Simulation summary

RuZn4Cd2 (I4/mmm) by optB86b-vdW => volume 17 Å^3/atom
AgCu2GaS4 (Pmn21), -2% uniaxial strain along [001] by PBEsol => reflectivity at 589 nm 4.804 %, index of refraction at 589 nm 1.446, extinction coefficient k at 589 nm 0.305, index of refraction at 193 nm 2.249, extinction coefficient k at 193 nm 1.552
AgAuPd₄Sn₂ (P4/nmm) by PBEsol => formation energy from the elements -0.4 eV atom⁻¹
Ni6Al5Ga (Cmmm) by r2SCAN => mean density of states in a window of roughly ±0.4 eV centred on E_F 0.435 states/eV per atom
FeI₄Li (P2/m), alternating spin-up and spin-down (100) planes by MS1 (remark: doubtful: it includes the strain energy of another functional's geometry) => relative energy vs. the run started from ferromagnetic order -9.35 meV per Fe atom
Ag₃Cu₃Pt (Cmcm), biaxially strained by -0.5% in the (100) plane by r2SCAN => volume 14 Å^3/atom
Ir₃Ni (P4/mmm) by HSE06 (remark: doubtful: it includes the strain energy of another functional's geometry) => formation energy from the elements 0.0 eV atom⁻¹
La₂LiMg₄Pt (Amm2) by PET-OMAD-S (machine-learned potential) => volume 24 Å^3/atom
Ba₂PbS₄Sr (P2/m) by LDA (remark: doubtful: it includes the strain energy of another functional's geometry) => formation energy from the elements -1.8 eV atom⁻¹
GeH₁₂SiSr₂ (R3̄m) by SOGGA (remark: doubtful) => m_h* (harmonic average over directions) 0.603 mₑ
AgI₆MnSnTl (R3) by PBEsol => net magnetic moment μ 0.5 μ_B/atom
BeS₅Zn₄ (R3m) by r2SCAN => electron effective mass m* 0.22 mₑ
C₃Ge₃Si₄ (R3m), under uniaxial strain of +4.5% in the [112̄0] direction by rMS-RPBEl => mean density of states in a window of roughly ±0.2 eV centred on E_F 0.102 states/eV per atom
La3TaS7 (Cmcm), +1% biaxial strain in the (001) plane by r2SCAN => volume 25 Å^3/atom
Cs₂F₆NaZn (Fm3̄m), biaxially strained by -0.5% in the (111) plane by HSE06 => strain energy 0.180 meV per atom, avg. in-plane stress (+ = tension) -0.361 GPa
wurtzite cadmium selenide by LDA => electron effective mass m* 0.05 mₑ; vs experiment: electron mass 0.13 m_e (wurtzite, 300 K)
Zr5W2 (R-3m) by r2SCAN => polycrystalline Poisson's ratio ν (Hill average) 0.344, aggregate compressional wave velocity V_P 4.230 km/s, v_t (polycrystal) 2.063 km/s, θ_D from elastic constants 251.2 K
MgNi₄Zn₃ (P4/mmm) by r2SCAN => bulk modulus B_0 147 GPa
Ba₂HfO₆Ta (P4/mmm) by PBEsol => volume 14 Å^3/atom
FeMn₂Pd₉ (P3̄m1) by HSE06 => net magnetic moment μ 1.2 μ_B/atom
ClHOSr (P6₃mc), biaxially strained by +2.25% in the (112̄0) plane by sX-LDA => calculated energy band gap 5.8 eV
CaSe₂Y (Imma) by PET-OMat-S (machine-learned potential) => bulk modulus B_0 60 GPa
Mn6FeCo5 (Immm) by PBEsol => formation energy from the elements 0.0 eV atom⁻¹
Co₂NiTi₃ (C2/c), -2.25% [001] uniaxial strain, lateral dimensions fixed by PBEsol => calculated energy band gap 0.0 eV